{"compound": "lutetium orthoniobate (LuNbO4)", "space_group": "P-4m2", "method": "PBE", "remark": "doubtful", "electron band mass [m₀]": 0.64}